Computed values

[PBE+D3(BJ)] HfSSe (space group P2/m), ultrathin sheet, 4L: mean distance to the nearest neighbour = 2.580 Å, height between the outermost atoms = 21.13 Å, mean spacing of the layers = 5.959 Å
[DFT (PBEsol)] rock-salt AlAs (space group Fm-3m), (001) surface, 13.1 Å film: mean distance to the nearest neighbour = 2.583 Å, distance between the film's outermost nuclei = 10.76 Å, shortest distance between two atoms = 2.542 Å
[DFT (PBEsol)] indium gallium aluminum nitride (InGaAlN3) (space group P3m1), (11-20) slab, 6.5 Å thick: mean distance to the nearest neighbour = 1.894 Å, distance between the film's outermost nuclei = 5.389 Å, shortest distance between two atoms = 1.808 Å
[DFT (PBE)] barite-type barium selenate(100) surface, 13.7 Å thick: mean distance to the nearest neighbour = 1.843 Å, distance between the film's outermost nuclei = 12.02 Å, shortest distance between two atoms = 1.644 Å
[DFT (PBEsol)] europium sulfide(110) surface (space group Fm-3m), 12.1 Å thick: mean distance to the nearest neighbour = 2.806 Å, distance between the film's outermost nuclei = 10.10 Å, shortest distance between two atoms = 2.768 Å
[rVV10] InCr3O4Cl4 (space group Pmm2), ultrathin sheet, 1-layer-thick film: mean distance to the nearest neighbour = 2.150 Å, height between the outermost atoms = 5.320 Å, lattice constant a = 3.907 Å, lattice constant b = 6.676 Å
[DFT-LDA] tungsten molybdenum nitride (WMoN2) (space group P3m1), (11-20) slab, 5.6 Å thick: mean distance to the nearest neighbour = 2.052 Å, distance between the film's outermost nuclei = 4.027 Å, shortest distance between two atoms = 2.028 Å
[DFT (PBEsol)] chalcopyrite cadmium germanium phosphide(110) surface, 4.0 Å thick: mean distance to the nearest neighbour = 2.313 Å, distance between the film's outermost nuclei = 3.061 Å, shortest distance between two atoms = 2.247 Å
[DFT (PBE)] Au-In-Sn compound AuIn2Sn2 (space group C2/m), (001) slab, 19.1 Å thick: mean distance to the nearest neighbour = 2.975 Å, distance between the film's outermost nuclei = 17.02 Å, shortest distance between two atoms = 2.905 Å
[DFT (PBE)] hafnium tin oxide (HfSnO4) (space group P21/m), (010) slab, 7.0 Å thick: mean distance to the nearest neighbour = 1.999 Å, distance between the film's outermost nuclei = 6.305 Å, shortest distance between two atoms = 1.956 Å
[PBE+D3(BJ)] MoReS2Se2 (space group P21/m), ultrathin sheet, 1-layer-thick film: mean distance to the nearest neighbour = 2.431 Å, height between the outermost atoms = 3.496 Å, lattice constant a = 3.153 Å, lattice constant b = 5.582 Å
[DFT (PBEsol)] In-Au-Bi compound InAu2Bi (space group P-6m2), (11-20) slab, 8.8 Å thick: mean distance to the nearest neighbour = 2.816 Å, distance between the film's outermost nuclei = 7.054 Å, shortest distance between two atoms = 2.759 Å
[DFT (PBE)] TaNbAsP(11-20) surface (space group P3m1), 6.7 Å thick: mean distance to the nearest neighbour = 2.506 Å, distance between the film's outermost nuclei = 5.655 Å, shortest distance between two atoms = 2.456 Å
[DFT (PBEsol)] niobium(110) surface, 18.5 Å thick: mean distance to the nearest neighbour = 2.790 Å, distance between the film's outermost nuclei = 16.00 Å, shortest distance between two atoms = 2.753 Å
[DFT (PBE)] rock-salt PbTe (space group Fm-3m), (110) surface, 18.6 Å film: mean distance to the nearest neighbour = 3.119 Å, distance between the film's outermost nuclei = 16.63 Å, shortest distance between two atoms = 3.081 Å
[DFT (PBEsol)] B2 MgAu(110) surface, 9.2 Å thick: mean distance to the nearest neighbour = 2.784 Å, distance between the film's outermost nuclei = 6.984 Å, shortest distance between two atoms = 2.751 Å
[DFT (PBEsol)] L12 NaPb3(111) surface, 8.4 Å thick: mean distance to the nearest neighbour = 3.368 Å, distance between the film's outermost nuclei = 5.952 Å, shortest distance between two atoms = 3.350 Å
[DFT (PBEsol)] alpha-quartz-type carbon dioxide(0001) surface, 7.7 Å thick: mean distance to the nearest neighbour = 1.334 Å, distance between the film's outermost nuclei = 7.611 Å, shortest distance between two atoms = 1.189 Å
[DFT (PBE)] B2NP(11-20) surface (space group R3m), 10.2 Å thick: mean distance to the nearest neighbour = 1.644 Å, distance between the film's outermost nuclei = 9.560 Å, shortest distance between two atoms = 1.484 Å
[r2SCAN meta-GGA] ThB12 (space group Fm-3m), (001) surface, 11.3 Å film: mean distance to the nearest neighbour = 1.785 Å, distance between the film's outermost nuclei = 9.669 Å, shortest distance between two atoms = 1.661 Å
[DFT (PBE)] gallium aluminum arsenide (GaAlAs2) (space group Pmn21), (100) slab, 4.1 Å thick: mean distance to the nearest neighbour = 2.429 Å, distance between the film's outermost nuclei = 2.487 Å, shortest distance between two atoms = 2.422 Å
[DFT (PBE)] Ga2Al2Sb3As(11-20) surface (space group R3m), 8.7 Å thick: mean distance to the nearest neighbour = 2.600 Å, distance between the film's outermost nuclei = 7.249 Å, shortest distance between two atoms = 2.449 Å
[PBE+D3(BJ)] Sn3S5Se (space group R3), ultrathin sheet, 1-layer-thick film: mean distance to the nearest neighbour = 2.596 Å, height between the outermost atoms = 3.119 Å, lattice constant a = 6.388 Å
[DFT (PBEsol)] Ni (space group Fm-3m), (111) surface, 8.0 Å film: mean distance to the nearest neighbour = 2.428 Å, distance between the film's outermost nuclei = 5.937 Å, shortest distance between two atoms = 2.428 Å
[PBE+D3(BJ)] ZrSeTe (space group R3m), ultrathin sheet, 2L: mean distance to the nearest neighbour = 2.769 Å, height between the outermost atoms = 10.24 Å, mean spacing of the layers = 6.687 Å
[DFT (PBEsol)] Sn3C2Ge(11-20) surface (space group P3m1), 3.8 Å thick: mean distance to the nearest neighbour = 2.166 Å, distance between the film's outermost nuclei = 3.391 Å, shortest distance between two atoms = 2.061 Å
[r2SCAN+D3(BJ)] InGa3Se4 (space group Cm), sheet, 1 layer: mean distance to the nearest neighbour = 2.475 Å, height between the outermost atoms = 5.044 Å, lattice constant a = 3.812 Å, lattice constant b = 6.617 Å
[DFT (PBE)] PdNiGe (space group P4/nmm), (100) surface, 9.1 Å film: mean distance to the nearest neighbour = 2.412 Å, distance between the film's outermost nuclei = 7.373 Å, shortest distance between two atoms = 2.351 Å
[rev-vdW-DF2] CdI2-type iron(II) iodide, ultrathin sheet, 4L: mean distance to the nearest neighbour = 2.803 Å, height between the outermost atoms = 23.43 Å, mean spacing of the layers = 6.727 Å
[DFT (PBEsol)] CSi7(11-20) surface (space group P3m1), 3.6 Å thick: mean distance to the nearest neighbour = 2.105 Å, distance between the film's outermost nuclei = 2.503 Å, shortest distance between two atoms = 1.806 Å
[DFT (PBEsol)] chalcopyrite copper gallium diselenide(110) surface, 9.9 Å thick: mean distance to the nearest neighbour = 2.371 Å, distance between the film's outermost nuclei = 8.700 Å, shortest distance between two atoms = 2.310 Å
[DFT (PBE)] rock-salt gadolinium nitride(001) surface, 15.0 Å thick: mean distance to the nearest neighbour = 2.406 Å, distance between the film's outermost nuclei = 12.34 Å, shortest distance between two atoms = 2.358 Å